First-principles data

DFT-r2SCAN predicts that ordered LaNiGe0.5Si0.5 in #187 has a lattice constant a of 4.083 Å and a lattice constant c of 8.701 Å.